Computed values

MS1 predicts that InAl2Ga3Te3Se3 (Cm) (remark: doubtful: it includes the strain energy of another functional's geometry) has an energy of mixing ΔE_mix (reference states: InGa5Te3Se3 and InAl5Te3Se3, both in space group Cm) of -18.62 meV per atom.